{"compound": "rhombohedral SnCSi₆", "space_group": "R3m", "system": "+0.5% biaxial strain parallel to (0001)", "method": "PW91", "calculated electronic band gap [eV]": 0.00}
{"compound": "monoclinic Ti₃PtSi₄", "space_group": "P2₁/m", "system": "+1.2% strain applied along the [100] axis", "method": "GGA-PBE", "DOS within ~0.4 eV of EF [states/eV per atom]": 0.522, "E(ε) − E(0) [meV per atom]": 0.506, "uniaxial stress (tension positive) [GPa]": 0.890}
{"compound": "CeLaTa2Te2", "space_group": "P4mm", "method": "SevenNet-l3i5 (machine-learned potential)", "remark": "without LO-TO splitting", "highest phonon wavenumber at q = 0 (without LO–TO splitting) [cm^-1]": 179}
{"compound": "Mg3Y2As4", "space_group": "P-43m", "system": "+1.5% biaxial strain in the (001) plane", "method": "LDA", "hole effective mass mh* harmonically averaged over directions [m₀]": 0.440, "E(ε) − E(0) [meV per atom]": 3.436, "mean biaxial stress (tension positive) [GPa]": 1.299}
{"compound": "rhombohedral Li₄TaBiNb₂O₁₂", "space_group": "R3", "system": "-1.5% strain applied along the [0001] axis", "method": "GGA-PBEsol", "remark": "doubtful", "hole effective mass mh* harmonically averaged over directions [m₀]": 2.971}
{"compound": "Cd2SSe", "space_group": "Cm", "system": "Cm order with 44% unlike pairs", "method": "Stillinger-Weber (force field)", "V/N [A^3/atom]": 26.2}
{"compound": "Cs2HgBiCl6", "space_group": "P4/mmm", "method": "GGA-PBEsol", "DOS within ~0.2 eV of EF [states/eV per atom]": 0.192}
{"compound": "KAsO2", "space_group": "R-3m", "method": "GGA-PBE", "electron band mass [m₀]": 0.38}